Simulation summary

Q: What does ωB97M-V//ωB97X-D3(BJ) give for the gas-phase dissociative ionization e⁻ + Hf(NMe2)2(OEt) → Hf(NMe2)2⁺ + OEt + 2 e⁻ (remark: not checked against measurements; a structure keeps a stray imaginary mode)?
A: The thermodynamic threshold energy at 0 K is 10.69 eV.

Task: estimate the r2SCAN-D4//ωB97X-D3(BJ) result for gaseous VCl3(NHMe) (name: trichloro(methylamido)vanadium) (remark: not checked against measurements; the double hybrid and the other functionals disagree).
Answer: vertical ionization potential 8.24 eV

Task: estimate the DFT-HSE06 result for a Ga atom (bonded to 3 As at 2.38 to 2.45 Å; 3.1 Å from the defect's centre; 3.1 Å into the In0.5Ga0.5As from the interface) at an As vacancy (charge +1; 4.8 Å into the In0.5Ga0.5As from the interface) in a stack of Al2O3 on the cation-terminated In0.5Ga0.5As(001) surface (remark: one small model of the interface; the alloy is an ordered stand-in).
Answer: ground-state intrinsic atomic orbital (IAO) charge on the gallium atom 0.26 e

Q: What does DFT-r2SCAN give for a Zn atom (bonded to 4 O; 3.84 Å from the defect) at an O vacancy holding one H (charge -1; as H on metal; the missing O was bonded to 1 In and 2 Zn; nearest metals Zn at 1.9 Å, In at 2.2 Å, Zn at 2.4 Å, Ga at 3.0 Å and Zn at 3.5 Å) in InGaZnO4 with an amorphous structure (remark: such values missed their lab check; a learned potential made the glass; metals trap two of the electrons, and in HSE06 such forms are almost never as stable as charge +1)?
A: The C_Q(⁶⁷Zn) is 23.1 MHz and the asymmetry parameter of the nuclear quadrupole interaction is 0.54.

Q: What does DFT-r2SCAN give for a self-supporting film (orientation (110), thickness 1.09 nm) of Ir in Fm-3m, #225 (thickness: 8 atomic layers, top-side adsorbate: ordered N at 9.5 atoms/nm², temperature: 300 K, transport direction: [001]) (remark: not checked against measurements; the adsorbed layer is unstable against desorbing as molecules)?
A: The width-normalised Sharvin conductance G_Sh/W is 14.2 G₀/nm, the G_ballistic/A is 1.01 ×10¹⁵ S/m², the Sharvin conductance per unit area relative to the bulk value is 0.498 and the conductivity normalised by its bulk value at the same constant τ is 0.210.

Task: estimate the r2SCAN+rVV10 result for WCl5 adsorbed on a full inhibitor layer of acetylacetone (enol) (bound by Hacac + OH* → C5H7O2* + H2O; 3.6 per nm²) on amorphous Al2O3 surface bearing 7.2 OH groups per nm² (supercell area of 1.11 nm²) (remark: one patch of a glass that a learned potential made; the slab has a lower form).
Answer: shortest chlorine–hydrogen distance, from the molecule to an inhibitor 2.62 Å, W height of the precursor above the pristine layer's top heavy atom 1.8 Å and net charge of the adsorbed molecule by Bader charge analysis -0.22 e

Task: estimate the HISS result for O-vacancy defect near the interface of an amorphous Al2O3 film on amorphous InGaZnO4 (2.0 Å into the amorphous Al2O3 from interface 2, total charge 0, reaction: the O vacancy + H2 → 2 H on its cations) (remark: one path at one site in one model; may include a change elsewhere in the stack; not checked against measurements).
Answer: E_FS − E(site⁰) − E(H2, gas) -0.40 eV

Task: estimate the harmonic transition-state theory on rev-vdW-DF2 result for the reaction AlH(CH3)Cl* → AlH(CH3)* + Cl* on Al/Co-terminated CoAl(110) (remark: this method missed its lab check on barriers).
Answer: log10 of the forward rate constant in s⁻¹ at 200 °C 11.9, log10 of the forward rate constant in s⁻¹ at 300 °C 12.0, log10 of the forward rate constant in s⁻¹ at 400 °C 12.0, log10(k_rev/s⁻¹) at 300 °C, per site at unit coverages 9.0 and log10 of the fraction of gas-phase collisions with the surface that lead to reaction at 300 °C 0.0